Calculated properties

rev-vdW-DF2//r2SCAN+rVV10 run on α-AlF3(01-12) with one added AlF3 unit, reaction Al* + CO(g) → Al(CO)* at the added Al atom (originally bonded to 5 F), 1.92 nm² cell (remark: not checked against measurements; a state may be metastable) finished: reaction energy of the ligand's uptake = -0.01 eV
HSE06-D3(BJ)//r2SCAN+rVV10 run on chlorinated monoclinic HfO2(-111), with 9.2 Cl per nm², reaction Hf(dmae)* + Cl* + Hdmae(g) → Hf(dmae)2* + HCl(g) (dmae = 2-dimethylaminoethoxide) at a top Hf atom (originally bonded to 4 O and 3 Cl), 1.31 nm² cell (remark: not checked against measurements; includes the strain of a crowded layer; may include a rearrangement of the surface) finished: reaction energy of the ligand's uptake = -0.34 eV
rev-vdW-DF2//r2SCAN+rVV10 run on fluorinated α-phase Al₂O₃(0001) with 10.2 F per square nanometre, reaction Al(OCH3)2* + F* + CH3OH(g) → Al(OCH3)3* + HF(g) at a top Al atom (originally bonded to 3 F and 3 O), surface: rebuilt, cell area: 1.37 nm² (remark: not checked against measurements; the starting site has a lower form; the surface has many rebuilt forms, and lower ones may exist) finished: reaction energy of the ligand's uptake = 0.07 eV
ωB97M-V//r2SCAN+rVV10 run on β-ZrF4(100), reaction Zr(OCH3)3* + F* + CH3OH(g) → Zr(OCH3)4* + HF(g) at a top Zr atom (originally bonded to 6 F), 1.54 nm² cell (remark: not checked against measurements; a state may be metastable) finished: reaction energy of the ligand's uptake = 0.52 eV
r2SCAN+rVV10 run on fluorinated β-Ga2O3(010), with 11.6 F per nm², reaction Ga(C2H5)* + F* + Zn(C2H5)2(g) → Ga(C2H5)2* + ZnF(C2H5)(g) at a top Ga atom (originally bonded to 3 F and 2 O), 1.37 nm² cell (remark: not checked against measurements; a state may be metastable; the surface is metastable, as it has a lower form) finished: reaction energy of the ligand's uptake = 0.89 eV
HSE06-D3(BJ)//r2SCAN+rVV10 run on ScF3(100) at its fivefold site, reaction Sc* + F* + HNMe2(g) → Sc(NMe2)* + HF(g) at a top Sc atom (originally bonded to 5 F), 1.62 nm² cell (remark: not checked against measurements; a state may be metastable) finished: reaction energy of the ligand's uptake = 1.15 eV